When calcite-type MnCO3 (under biaxial strain of -1% in the (10-10) plane) is calculated with LDA+U, the total magnetic moment per atom is 0.0 Bohr magnetons per atom.

We ran PBE+U on Ba2FeCrF9 (space group P21) and found that its total magnetic moment per atom is 0.5 Bohr magnetons per atom.

We ran PBE on rhombohedral CoFe (space group #166) and found that its total magnetic moment per atom is 2.0 Bohr magnetons per atom. Experiment gives CoFe (Pm-3m) a saturation moment per atom of 2.42 μB (ordered alloy).

When orthorhombic MnFePdNi (space group #47) is calculated with r2SCAN, the total magnetic moment per atom is 2.1 Bohr magnetons per atom.

We ran PBE+D3(BJ) on rhombohedral TiPS3 (space group #148) and found that its total magnetic moment per atom is 0.1 Bohr magnetons per atom.

We ran PBEsol on tetragonal Mg4Ir10CoNiB4 (space group #83) (under biaxial strain of -3.6% in the (001) plane) and found that its total magnetic moment per atom is 0.1 Bohr magnetons per atom.

When chromite (FeCr2O4) is calculated with AM05, the total magnetic moment per atom is 0.3 Bohr magnetons per atom. When it is measured, the saturation moment per atom is 0.12 μB (spinel).

When L12 Pt3Fe (space group #221) is calculated with LDA (remark: not the ground state), the total magnetic moment per atom is 1.0 Bohr magnetons per atom. In experiments on Pt3Fe (disordered fcc, Fm-3m), the saturation moment per atom is 1 μB (disordered by cold working, low temperature).

When RuNi2Ga (space group Fm-3m) is calculated with PBEsol, the total magnetic moment per atom is 0.3 Bohr magnetons per atom.

We ran revPBE on rhombohedral Fe2NF (space group #166) and found that its total magnetic moment per atom is 0.8 Bohr magnetons per atom.

We ran WC on tetragonal FeCoPt (space group #107) (cell parameters taken from FeCoNi) and found that its total magnetic moment per atom is 0.8 Bohr magnetons per atom.

We ran LAK on Fe4N (space group Pm-3m) (spins ferromagnetic) and found that its total magnetic moment per atom is 2.2 Bohr magnetons per atom. In the lab, Fe4N (Pm-3m) shows a saturation moment per atom of 1.78 μB.

We ran PBE on rhombohedral EuPbS2 (space group #166) and found that its total magnetic moment per atom is 1.7 Bohr magnetons per atom.

When rhombohedral CoAl (space group #166) (under biaxial strain of +2% in the (0001) plane) is calculated with PBEsol, the total magnetic moment per atom is 0.3 Bohr magnetons per atom.

We ran PBE+U on orthorhombic KZnFeF6 (space group #74) and found that its total magnetic moment per atom is 0.0 Bohr magnetons per atom.

We ran PBE+U on rhombohedral Gd2Y2Fe3C6 (space group #166) and found that its total magnetic moment per atom is 0.6 Bohr magnetons per atom.

When tetragonal YVAs2 (space group #123) (under biaxial strain of -1.5% in the (001) plane) is calculated with PBEsol, the total magnetic moment per atom is 0.0 Bohr magnetons per atom.

When rhombohedral Pd3NiSb12 (space group #148) is calculated with PBE, the total magnetic moment per atom is 0.0 Bohr magnetons per atom.

When rhombohedral CoCdO2 (space group #166) (cell parameters taken from CoNiO2) is calculated with LAK, the total magnetic moment per atom is 0.8 Bohr magnetons per atom.

We ran PBEsol on CrZr4NbN6 (space group P-3m1) (on the lattice of CrTi4NbN6) and found that its total magnetic moment per atom is 0.1 Bohr magnetons per atom.

We ran r2SCAN on tetragonal NaTl2MnF6 (space group #139) and found that its total magnetic moment per atom is 0.0 Bohr magnetons per atom.

When trigonal FeCoPd (space group #156) is calculated with WC, the total magnetic moment per atom is 1.6 Bohr magnetons per atom.

We ran LDA on antiperovskite Fe3GaC and found that its total magnetic moment per atom is 0.6 Bohr magnetons per atom.

When AlCo3 (space group P-6m2) is calculated with r2SCAN, the total magnetic moment per atom is 1.3 Bohr magnetons per atom.